First-principles data

According to r2SCAN, MnCuAu2 in Fm-3m has a bare plasma frequency ωpl of 6.02 eV, a root-mean-square Fermi velocity of 8.58 ×10⁵ m/s and a bulk resistivity × electron mean free path of 12.0 ×10⁻¹⁶ Ω m². At the r²SCAN shifted to the HSE06 gap level, SrNbO2N in P4mm shows a RI at 589 nm (polarization ⊥ c) of 2.16 and a refractive index for 589 nm light polarised parallel to the c-axis of 2.44. According to HSE06, RbTlBr2 in P4/mmm has a theoretical band gap Eg of 2.71 eV. At the r2SCAN level, AgZn6Al2 in C2/m shows a principal EFG component Vzz at the Ag site of 5.76 ×10²¹ V/m², an EFG asymmetry (Ag) of 0.98, a principal EFG component Vzz at the Al site of 2.57 ×10²¹ V/m², an EFG asymmetry (Al) of 0.52, an unsigned quadrupole coupling constant (QCC) of Al of 9.13 MHz and a highest zero-field quadrupole resonance frequency of the Al nuclei of 2.61 MHz. According to r2SCAN, MgAu5Zn in P4/mmm has a volume-normalized absorption cross section of a small nanosphere in water (400–700 nm) of 24 μm²/μm³ and a volume-normalized absorption cross section of a small nanosphere in water (700–1350 nm) of 1.6 μm²/μm³. At the HSE06 level, zircon GdVO4 shows a theoretical band gap Eg of 4.52 eV. At the r2SCAN level, Cu5Sc5O13 in P1 shows a net magnetic moment μ of 0.00 μ_B/atom. At the r2SCAN level, CoNi2IrAl4 in R-3m shows a Co magnetic moment of 1.23 μ_B, a Ni magnetic moment of 0.40 μ_B and an Ir magnetic moment of 0.14 μ_B.